[PBEsol] Sr2CoSbO6 (I4/m), on the lattice of Sr2CoBiO6: density of states N(E) averaged over approximately E_F ± 0.2 eV = 0.669 states/eV per atom, spin polarization near the Fermi level = -80.94 %, maximum site-projected spin moment = 2.833 μB